compound & space group & system & method & remark & result & measured \\
\hline
Ca$_{4}$Hf$_{3}$RuO$_{12}$ & P4/mmm, #123 & - & hybrid DFT (HSE06) & - & maximum spin magnetic moment on a single atom 1.550 μB & - \\
Ir2AgZn5 & I4/mmm & +1% uniaxial strain along [100], other dimensions held & DFT (LDA) & - & DOS within ~0.2 eV of E$_{F}$ 0.408 states/eV per atom & - \\
MnNi$_{5}$ & P$\bar{6}$2m, #189 & (0001) biaxial strain, ε = -2.25% & hybrid DFT (HSE06) & - & theoretical band gap 0.00 eV & - \\
Cr$_{3}$FeS$_{4}$ & I$\bar{4}$2m, #121 & keeping the Cu$_{3}$FeS$_{4}$ lattice & PBEsol+DMFT & - & largest persistent d-electron local moment in the paramagnet 3.121 μB; largest instantaneous d-shell magnetic moment 3.466 μB & - \\
ordered Mg$_{0.5}$Cd$_{0.5}$Te & Amm2, #38 & uniaxially strained by +2% along [010] & PBEsol+D3 & - & theoretical band gap 1.31 eV & - \\
ZrWCoSi$_{2}$ & I$\bar{4}$m2, #119 & - & rMS-RPBEl & - & DOS within ~0.2 eV of E$_{F}$ 0.659 states/eV per atom; spin polarization ratio near the Fermi energy -15.89 %; maximum spin magnetic moment on a single atom 1.301 μB & - \\
VPtS$_{3}$Se & Pm, #6 & - & rev-vdW-DF2 & - & real part of the complex refractive index at 193 nm 1.582; extinction coefficient k at 193 nm 1.617 & - \\
NaBiTi$_{2}$O$_{6}$ & C2/m, #12 & - & HISS & - & mean atomic volume 15.2 Å³ per atom & - \\
LiSbSe$_{2}$ & R$\bar{3}$m, #166 & - & DFT (r2SCAN) & - & mean atomic volume 23.1 Å³ per atom & - \\
BeMg$_{3}$S$_{2}$Se$_{2}$ & R3m, #160 & -2.25% biaxial strain in (10$\bar{1}$0), no Poisson relaxation & hybrid DFT (HSE06) & doubtful & electron band mass 0.41 m₀ & - \\
Cr$_{3}$Pt$_{5}$ & P4/mmm, #123 & keeping the V$_{3}$Pt$_{5}$ lattice & DFT (r2SCAN) & - & B$_{0}$ 227 GPa & - \\
RbBrCl2 & R-3m & -2% biaxial strain in the (0001) plane & rSCAN & - & theoretical minimum vertical band gap 3.003 eV & - \\
RuNiCu3Al5 & P4mm & - & MACE-MPA-0 (machine-learned potential) & - & mean atomic volume 13.0 Å³ per atom & - \\
Ge2SeTe & Cm & +1.5% biaxial strain in the (001) plane & DFT (PBEsol) & - & mean atomic volume 24.4 Å³ per atom & - \\
GaCuS$_{2}$ & R$\bar{3}$m, #166 & - & hybrid DFT (HSE06) & - & electron band mass 0.33 m₀ & GaCuS2 (I-42d): electron mass = 0.13 m_e (phase-shift-difference) \\
Ni$_{3}$Cu$_{3}$Ga$_{2}$ & Pmmm, #47 & (010) biaxial strain, ε = +1.5% & DFT (r2SCAN) & - & largest Cu–ligand distance in the first coordination shell 2.575 Å; out-of-plane strain normal to (010) -1.823 % & - \\